First-principles data

[HISS] intact Si-N bond near the interface of nitrided SiO₂ on Si(001), 1.5 Å into the amorphous SiO2 from interface 1, total charge 0, reaction: Si-N + HCl → Si-Cl + H-N (remark: one path at one site in one model; may include a change elsewhere in the stack; not checked against measurements): IS energy referenced to the separated reactants, neutral site and gas-phase HCl = 0.89 eV, energy at the top of the minimum-energy path relative to the unreacted neutral site and isolated HCl = 3.91 eV, energy of the final state with respect to the neutral site plus free HCl = 1.29 eV